ScPtAgZn (F-43m), (110) surface, 9.0 Å film / r2SCAN+rVV10+SOC (remark: doubtful) / density of states within about 0.2 eV of the Fermi level 0.435 states/eV per atom